Calculated properties

Calculations on Cl substitution for Ti at the (101) TB of C54 TiSi2 (substituting on the most compressed Ti site, one solute atom per 0.80 nm², with a the shortest axis and c the longest) with r2SCAN (remark: not checked against measurements; the solute relaxes over 1 Å off that site) yield an impurity segregation energy with respect to a substitutional lattice site in bulk TiSi2 (negative if bound) of 0.25 eV.